Computed values

Compound & Symmetry & Case & Theory & Remark & Result \\
\hline
Ru(dmbd)(CO)3 adsorbed on Ru(0001) precovered with 7.5 NH per nm² & - & 1.59 nm² cell, dmbd: 2,3-dimethylbutadiene & rev-vdW-DF2 & this method missed its lab check on clean surfaces & binding energy to the surface (negative if bound) -2.96 eV \\
otherwise clean Si(001)-2×1, with its top layer of Ge & - & reaction SnH2* → Sn* + H2(g) (elimination from an adsorbed fragment; the group's H leaves with one of its own H atoms) bridging the two atoms of one dimer (Ge and Ge), 2.36 nm² cell & HSE06-D3(BJ)//r²SCAN+rVV10 & not checked against measurements; the surface rearranged as it relaxed & reaction barrier referenced to the starting point of the path 0.91 eV; backward barrier from the adsorbed products 0.70 eV \\
gaseous CoCl(NH2) & - & name: amidochlorocobalt & ωB97M-V//ωB97X-D3(BJ) & a ground state's spin is unsure & E(cation//cation) − E(cation//neutral) -0.14 eV \\
monoclinic (P21/c) Hf0.5Zr0.5O2 & - & clamped to the polar phase's (001) plane at -2% biaxial strain, in its own lowest orientation, one quasi-random Hf16Zr16O64 cell & HSE06 on r²SCAN+rVV10 geometries & not checked against measurements & calculated bandgap energy 5.50 eV \\
gas-phase reaction Si(OH)(OtBu)3 + HF → SiF(OH)(OtBu)2 + tBuOH & - & - & PBE0-D3(BJ) & not checked against measurements; the barrier from the reactants' complex may be much higher & ΔH‡ (298 K), one step, relative to separated reactants 50.7 kJ mol⁻¹; S(TS) − ΣS(separated reactants) at 298 K and 1 bar, one step -166 J/(mol K) \\
gaseous Si(NMe2)3 & - & - & PBE0-D3(BJ) & - & central-atom-to-ligand Si-N distance 1.728 Å; IAO atomic charge at the Si center 1.02 e; QTAIM atomic charge q(Si) at the central atom 2.32 e \\
formation of [Cu(C$_2$H$_4$NO$_2$)(H$_2$O)] and 3 H$_2$O from [Cu(H$_2$O)$_4$]⁺ and C$_2$H$_4$NO$_2$⁻ in aqueous solution & - & ligand, in any protonation state: glycinate & ωB97M-V/SMD//B3LYP-D4 with 12 explicit outer waters plus a DLPNO-CCSD(T) correction found without them & the same calculation in ωB97M-V/SMD missed its lab check; the method's mean absolute error on like measurements is 2.3 log units & log10 of the association constant at 25 °C 8.9 \\
formation of Rh(CO)$_2$* and CH$_3$C(O)CC(CH$_3$)O* from Rh(CH$_3$C(O)CC(CH$_3$)O)(CO)$_2$* on RhAl(110) terminated by both Al and Rh atoms & - & - & harmonic transition-state theory on r²SCAN+rVV10//rev-vdW-DF2 & the same calculation in rev-vdW-DF2 missed its lab check on barriers & base-10 logarithm of the forward reaction rate constant in s⁻¹ at 200 °C 11.6; base-10 logarithm of the forward reaction rate constant in s⁻¹ at 300 °C 11.7; base-10 logarithm of the forward reaction rate constant in s⁻¹ at 400 °C 11.8; log10 of the site-normalized backward rate constant in s⁻¹ at unit coverages, 300 °C 5.9 \\
titanium nitride & #225 & close-packed A-type step (square microfacet) on the N-terminated (111) surface, single-height step on vicinal (335) with 9.5 Å wide terraces, no reconstruction, PBEsol lowest-energy edge at midpoint chemical potentials, minimum coordination number 3 at N, N-deficient by 0.33 atoms per repeat unit with respect to the bulk and terraces & RPBE on rescaled PBEsol geometries & such dipoles came out smaller than the few measured ones & step-edge dipole p$_{step}$ per unit cell along the step (positive if the work function drops) 1.027 D \\
HfO2 & Pca21 & N on O's site next to a vacancy of O, charge 0, spin 1/2, on the O site with 3 Hf at a mean 2.10 Å and the O site with 4 Hf at a mean 2.18 Å, about C1 symmetry, nucleus: N with 4 Hf at 2.07 to 2.21 Å, part of the defect, 4.47 Å from the atom with the most spin & PBEsol on HSE06 geometries & the electron may be partly the host's own & ¹⁴N Fermi contact hyperfine constant 3.69 MHz; ¹⁴N dipolar HFCC A$_{dip}$ (A∥ = A$_{iso}$ + 2A_dip) 1.78 MHz; atomic spin population (Voronoi partitioning) 0.061 electrons \\
amorphous SiO$_2$ with 4.1×10¹⁴ OH/cm² & - & pentanenitrile adsorbed, 1.45 nm² surface unit cell & r²SCAN+rVV10 & one patch of a glass that a learned potential made; the slab has a lower form & difference in cell dipole moment, after minus before adsorption (positive if its positive end points outward) -0.11 e Å; ΔZPE for adsorption 0.06 eV; harmonic-limit adsorption entropy at 250 °C, 1 bar -192 J/(mol K) \\
InGaZnO$_4$ (amorphous, low density, 5.53 g/cm³) & - & In atom (bonded to 5 O; 3.53 Å from the defect) at interstitial H (charge -1; as H on metal; nearest metals Ga at 1.6 Å, Zn at 1.7 Å, Ga at 3.1 Å, Ga at 3.1 Å and Ga at 3.1 Å) & HSE06 on r²SCAN geometries & such values missed their lab check, which had only other elements; a learned potential made the glass; usually not the lowest form at this charge & ¹¹⁵In NQCC (C_Q) 171 MHz \\
a-SiCN:H with 39 at.% H (modeled as Si$_{36}$N$_{22}$C$_{28}$H$_{54}$) & - & reaction Si-C + HCl → Si-Cl + H-C of one molecule with one Si-C bond, for one 1.92 Å Si–C bond selected for low transition-state energy, attacked Si coordinated by 2 N and 2 C, leaving C by 1 H and 3 Si, at 93°, 102° and 146° to the breaking bond & PBE0-D3(BJ) on r²SCAN+rVV10 geometries & barely checked against measurements; the glass is a bond-switching model; probably about 0.2 eV too low, to judge by coupled cluster on molecules; the highest of 2 saddles & ΔE‡ (relative to the separated gas molecule and glass) -0.05 eV; E$_{act}$ with respect to the molecule's most favorable state next to the bond 0.31 eV \\
In on S's site in free-standing monolayer 2H-WS2 & - & - & rev-vdW-DF2 & a lower bound, as the guest's own compounds aren't counted; not checked against measurements & defect formation energy in the neutral charge state, W-rich limit, elemental solid In reference 1.95 eV; defect formation energy in the neutral charge state, S-rich limit, elemental solid In reference 3.19 eV \\
Ta-site Au in amorphous Ta$_{50}$Si$_{20}$N$_{30}$ & - & avg. over sites & DFT-r2SCAN & a learned potential made the glass & net atomic charge of Au from Bader analysis -0.80 e; V$_B$(Au) 20.6 Å3; magnetic moment per Au atom 0.0 μB; nearest-neighbour distance from Au 2.43 Å \\
EtSH adsorbed on fluorinated rutile TiO2(110), with 5.2 terminal F and 5.2 bridging F per nm² & - & molecularly adsorbed at 0.87 per nm² & r²SCAN+rVV10 & the surface is metastable, as it has a lower form & minimum S-Ti distance between adsorbate S and surface Ti 2.83 Å; shortest H···F hydrogen-bond distance (adsorbate S-H donor) 2.14 Å \\
periclase (magnesium oxide) & - & S substituting for O, μ$_{tot}$(q = +2) = 0 μB, μ$_{tot}$(q = +1) = 1 μB & DD-r²SCAN & a lower electronic state was found; such values missed their lab check & vertical emission energy for radiative capture of an electron by the defect in charge state +2 3.41 eV; vertical valence-band-to-defect transition energy, initial charge +2 5.22 eV \\
Si dangling bond (backed by two Si and one O) with added NH2 near the interface of HfO2/SiO2 on Si(001) & - & interface 1 (SiO$_2$ on the upper Si(001) face), 0.6 Å into the Si & HISS & one site in one model; shallow levels aren't counted; a lower structure may be missing & single stable charge state over the full range of E$_F$ in the Si gap 0.00 e \\
interfacial fluorine interstitial in coincidence-matched CoSi$_2$(111)/Ti(0001) with the CoSi$_2$ slab terminated by Si & - & one impurity atom per 0.86 nm², near-coincidence match of 7:12 surface cells, in-plane rotation 10.9°, misfit accommodated by straining the titanium -2.2% and -2.2% & RPBE & the same calculation in r2SCAN missed its lab check; an idealized interface, with no sites tried inside the Ti; the partner has distorted; the fracture surfaces are metastable; the interface was relaxed in a higher electronic state; the conductor would break within itself first & solute-induced change in the work of separation per solute atom in the Rice-Wang model, solute on the Ti side after fracture (negative = embrittling) -1.94 eV \\
polar Pca2₁ phase of Hf$_{0.5}$Zr$_{0.5}$O$_2$ with 3.12 cat.% Ca and compensating vacancies on 1.56% of O sites & - & (111) epitaxial film, biaxial strain of 0%, alloy modelled by one Zr$_{16}$Hf$_{15}$CaO$_{63}$ SQS, spatially uniform switching where the spacer layers turn polar and the polar layers turn into spacers & r²SCAN+rVV10 & not checked against measurements & energy barrier for polarization reversal 54.9 meV per formula unit; E$_{reversed}$ − E$_{initial}$ (dopants fixed in place) 17.3 meV per formula unit; c-axis spontaneous polarization, half the polarization change on switching 49.6 μC cm⁻²; spontaneous polarization P$_s$ perpendicular to the film plane 28.9 μC cm⁻² \\
the aqueous oxidation of the Si-Ge bond of SiH2(OH)-Ge(SiH3)3 (a cluster model of SiGe) by peracetic acid & - & 3 further explicit waters, etchant at 1 mol/L, an alternative to the lowest path found, one-step oxidation & ωB97M-V/C-PCM//B3LYP-D4 & this method missed its lab check; ωB97M-V's barriers for Ge and SiGe are far above those from measured etch rates & overall free-energy barrier ΔG‡ (25 °C, largest climb from the reactants or any earlier minimum) 115.5 kJ mol⁻¹ \\
titanium–arsenic neutral-atom pair in isolation & - & lowest electronic state found, relative to the separated-atom limit & scalar-relativistic r²SCAN & not checked against measurements; r2SCAN's free Ti atom has a configuration that isn't the lowest in CCSD(T) & interatomic potential at 1.5 Å 10.21 eV; interatomic potential at 1.6 Å 5.635 eV; interatomic potential at 1.8 Å 0.163 eV; interatomic potential at 2 Å -1.971 eV \\
gas-phase reaction Al(C2H5)Cl2 → Al(C2H5)Cl + Cl & - & - & a collision-limit estimate on ωB97M-V//PBE0-D3(BJ) with Lindemann falloff & not checked against measurements & lg(k$_{upper}$ / s⁻¹) at 300 °C, 100 Pa of N$_2$ -28.7 \\
dinickel silicide & #62 & B substituting for Si & RPBE & not checked against measurements & E$_f$ − E$_f$,min for B sites, Ni-rich limit bounded by zero native defect formation energy 0.00 eV; E$_f$ − E$_f$,min for B sites, Si-rich limit bounded by zero native defect formation energy 0.40 eV; formation energy above that of the most favorable B site, for chemical potentials at the middle of their allowed range 0.00 eV \\